Simulation summary

r2SCAN run on SmPS (Pnma, orthorhombic) finished: modulus of rigidity (G) = 52.8 GPa, Young's modulus E = 131 GPa, transverse contraction ratio = 0.24, D_calc = 5.58 g/cc, hydrostatic bulk modulus = 83.3 GPa, A^U = 0.37
r2SCAN run on HfRh6As4 (P-6m2, hexagonal) finished: modulus of rigidity (G) = 51.5 GPa, Young's modulus E = 142 GPa, transverse contraction ratio = 0.38, D_calc = 10.8 g/cc, hydrostatic bulk modulus = 197 GPa, A^U = 0.19
r2SCAN+rVV10 run on ZrTe2 (P63mc, hexagonal) finished: modulus of rigidity (G) = 15.5 GPa, Young's modulus E = 38.8 GPa, transverse contraction ratio = 0.25, D_calc = 6.06 g/cc, hydrostatic bulk modulus = 24.2 GPa, A^U = 2.2 [measured: ZrTe2 (P-3m1): density = 6.38 g/cm³]
r2SCAN run on CoRh2Al3 (P4/mmm, tetragonal) finished: modulus of rigidity (G) = 122 GPa, Young's modulus E = 304 GPa, transverse contraction ratio = 0.25, D_calc = 7.58 g/cc, hydrostatic bulk modulus = 205 GPa, A^U = 0.06